* ZrNbVW (space group F-43m, #216): PBEsol Debye temperature ΘD from the average sound velocity 260.9 K
* SrAuP (space group P63/mmc, #194), constrained to the SrAuAs lattice: PET-OMat-S (machine-learned potential) (remark: without LO-TO splitting) maximum zone-center phonon frequency (no LO-TO splitting) 152 cm-1
* MgBeGe2As2P2 (space group C2, #5): r²SCAN ε(0) 11.9
* Sc3RhIn3Si2 (space group P-62m, #189): PBEsol stiffness matrix element C44 78.27 GPa, Poisson's ratio (Voigt–Reuss–Hill average) 0.261, polycrystalline longitudinal sound velocity 5.431 km/s, polycrystalline shear wave velocity 3.088 km/s, Debye temperature ΘD from the average sound velocity 383.7 K
* Ca3Ga2O6 (space group I4/mmm, #139), pressurized to 9 GPa: r²SCAN cell parameter a 3.703 Å, c-axis lattice parameter 18.53 Å, crystallographic density Dx 4.650 g cm⁻³, average nearest-neighbor distance 1.969 Å, min. Ga–1NN distance 1.837 Å, maximum distance from Ga to its first-shell neighbors 1.890 Å
* VGeO4 (space group I-4): PBEsol (remark: without LO-TO splitting) maximum zone-center phonon frequency (no LO-TO splitting) 832 cm-1
* Ag2HgSiS3Se (space group Cm, #8): PBEsol directionally averaged hole effective mass (harmonic mean) 0.919 m_0, Hill-averaged shear modulus GH 16.84 GPa, E_VRH 46.11 GPa, Poisson's ratio (Voigt–Reuss–Hill average) 0.369, polycrystalline longitudinal sound velocity 3.761 km/s
* NaGeAs (space group P63mc, #186): PBEsol formation energy -0.26 eV/atom
* Nb2CN (space group Imm2, #44): MACE-MPA-0 (machine-learned potential) highest Γ-point phonon frequency of the simulation cell 551.9 cm-1, NbN–NbC mixing energy (P-6m2 endmembers as reference) 56.55 meV per atom
* KBaBiI6 (space group P312, #149): r²SCAN crystallographic density Dx 4.129 g cm⁻³, average nearest-neighbor distance 3.195 Å, cell parameter a 8.416 Å, c-axis lattice parameter 7.520 Å, average nearest-neighbor distance at the 6-coordinate Ba site 3.445 Å
* TaMoRuPt (space group Pmmm, #47): PBEsol formation energy -0.36 eV/atom
* NaAgF6 (space group R-3, #148), [1-100] axis strained uniaxially by -1%: SevenNet-l3i5 (machine-learned potential) cell volume per atom 14.7 Å3/atom
* Pb3ZnSTe2Se (space group Pm, #6): r²SCAN+rVV10+SOC formation energy -0.44 eV/atom
* Au2CuAgIn8 (space group I4/mmm): BLYP formation energy -0.10 eV/atom
* BaSbO3 (space group R-3, #148), biaxially strained by -0.75% in the (11-20) plane: PBEsol cell volume per atom 15.0 Å3/atom
* Cu2AsTe (space group P-6m2): PBEsol DOS near EF (about ±0.2 eV) 0.475 states/eV per atom, mean carrier speed at the Fermi energy 7.506 10⁵ m/s, free-carrier plasma energy averaged over all directions 7.523 eV, ωp (basal plane) 7.090 eV, intraband plasma energy for polarisation parallel to the c axis 8.321 eV, direction-averaged resistivity scaling figure of merit (ρ0λ) 8.223 10⁻¹⁶ Ω m²